1. N on O's site with added H near the interface of amorphous HfO2 on amorphous InGaZn4O7, 0.5 Å into the amorphous InGaZn4O7 from interface 1: HSE06 hybrid DFT (remark: one site in one model; shallow levels aren't counted; the passivant doesn't stay bonded at the defect; a nearby site is lower; a lower state of another sort isn't counted; includes a wider rearrangement of the stack; a more oxidized form may be more stable; its depth differs with its charge) stable charge with the Fermi level at the VBM of amorphous InGaZn4O7 6 e